NbCoB₂ (Pnma, no. 62) | a learned potential, quasi-harmonic to first order, on a structure that the potential relaxed and DFT didn't | axial thermal expansivity (1/c)(dc/dT) at 300 K from an ML potential: 6.2 ppm/°C
MgNb2CN2 (P-3m1) | a learned potential, quasi-harmonic to first order, on a structure that the potential relaxed and DFT didn't | axial thermal expansivity (1/c)(dc/dT) at 300 K from an ML potential: 8.7 ppm/°C
Mg₂Pd₅ZnB₂ (P4/mbm, no. 127) | a learned potential, quasi-harmonic to first order, on a structure that the potential relaxed and DFT didn't | axial thermal expansivity (1/c)(dc/dT) at 300 K from an ML potential: 5.1 ppm/°C
Mo₂ZnB₂ (Pmmn, no. 59) | a learned potential, quasi-harmonic to first order, on a structure that the potential relaxed and DFT didn't | axial thermal expansivity (1/c)(dc/dT) at 300 K from an ML potential: 11.7 ppm/°C
Mg₃Rh₅Si₂ (P4/mbm, no. 127) | a learned potential, quasi-harmonic to first order, on a structure that the potential relaxed and DFT didn't | axial thermal expansivity (1/c)(dc/dT) at 300 K from an ML potential: 13.7 ppm/°C
TbNi2Sn (P63/mmc) | a learned potential, quasi-harmonic to first order, on a structure that the potential relaxed and DFT didn't | axial thermal expansivity (1/c)(dc/dT) at 300 K from an ML potential: 15.0 ppm/°C
Zr₃Nb₂Al₃B (P6₃/mcm, no. 193) | a learned potential, quasi-harmonic to first order, on a structure that the potential relaxed and DFT didn't | axial thermal expansivity (1/c)(dc/dT) at 300 K from an ML potential: 8.2 ppm/°C
ErMgGa₃ (Cmcm, no. 63) | a learned potential, quasi-harmonic to first order, on a structure that the potential relaxed and DFT didn't | axial thermal expansivity (1/c)(dc/dT) at 300 K from an ML potential: 17.7 ppm/°C
NdNi₄As₃ (P4/mmm, no. 123) | a learned potential, quasi-harmonic to first order, on a structure that the potential relaxed and DFT didn't | axial thermal expansivity (1/c)(dc/dT) at 300 K from an ML potential: 9.6 ppm/°C
HoPd₇Ge₂ (I4/mmm, no. 139) | a learned potential, quasi-harmonic to first order, on a structure that the potential relaxed and DFT didn't | axial thermal expansivity (1/c)(dc/dT) at 300 K from an ML potential: 11.4 ppm/°C
Pt2AlTaO8 (Cmm2) | a learned potential, quasi-harmonic to first order, on a structure that the potential relaxed and DFT didn't | axial thermal expansivity (1/c)(dc/dT) at 300 K from an ML potential: 2.7 ppm/°C
NiAlSi₂P₄ (I4̄2m, no. 121) | a learned potential, quasi-harmonic to first order, on a structure that the potential relaxed and DFT didn't | axial thermal expansivity (1/c)(dc/dT) at 300 K from an ML potential: 2.8 ppm/°C
Pd₂Al (Pnma, no. 62) | a learned potential, quasi-harmonic to first order, on a structure that the potential relaxed and DFT didn't | axial thermal expansivity (1/c)(dc/dT) at 300 K from an ML potential: 10.6 ppm/°C
TaRhGe (Pnma, no. 62) | a learned potential, quasi-harmonic to first order, on a structure that the potential relaxed and DFT didn't | axial thermal expansivity (1/c)(dc/dT) at 300 K from an ML potential: 8.7 ppm/°C
Pt₂AlNbO₈ (Imm2, no. 44) | a learned potential, quasi-harmonic to first order, on a structure that the potential relaxed and DFT didn't | axial thermal expansivity (1/c)(dc/dT) at 300 K from an ML potential: 3.1 ppm/°C
MgRuSn (P4/nmm, no. 129) | a learned potential, quasi-harmonic to first order, on a structure that the potential relaxed and DFT didn't | axial thermal expansivity (1/c)(dc/dT) at 300 K from an ML potential: 14.4 ppm/°C
Mg₂Pd₅CdPb₂ (R3m, no. 160) | a learned potential, quasi-harmonic to first order, on a structure that the potential relaxed and DFT didn't | axial thermal expansivity (1/c)(dc/dT) at 300 K from an ML potential: 17.6 ppm/°C
BaZn₂Ge₂O₇ (Cmcm, no. 63) | a learned potential, quasi-harmonic to first order, on a structure that the potential relaxed and DFT didn't | axial thermal expansivity (1/c)(dc/dT) at 300 K from an ML potential: 12.8 ppm/°C
YGe (Pnma, no. 62) | a learned potential, quasi-harmonic to first order, on a structure that the potential relaxed and DFT didn't | axial thermal expansivity (1/c)(dc/dT) at 300 K from an ML potential: 7.8 ppm/°C
Sc₂NbSn₂B₄ (P6̄m2, no. 187) | a learned potential, quasi-harmonic to first order, on a structure that the potential relaxed and DFT didn't | axial thermal expansivity (1/c)(dc/dT) at 300 K from an ML potential: 11.4 ppm/°C
CaNd₃O (Pm3̄m, no. 221) | PET-OMat, quasi-harmonic to first order, on a structure that the potential relaxed and DFT didn't | axial thermal expansivity (1/c)(dc/dT) at 300 K from an ML potential: 17.0 ppm/°C
La2Ni3CuP4 (P-4m2) | a learned potential, quasi-harmonic to first order, on a structure that the potential relaxed and DFT didn't | axial thermal expansivity (1/c)(dc/dT) at 300 K from an ML potential: 10.3 ppm/°C
TbNi₂Ge₂ (P4/nmm, no. 129) | a learned potential, quasi-harmonic to first order, on a structure that the potential relaxed and DFT didn't | axial thermal expansivity (1/c)(dc/dT) at 300 K from an ML potential: 0.3 ppm/°C
Tm₄IrHg₃ (P4/mmm, no. 123) | a learned potential, quasi-harmonic to first order, on a structure that the potential relaxed and DFT didn't | axial thermal expansivity (1/c)(dc/dT) at 300 K from an ML potential: 10.4 ppm/°C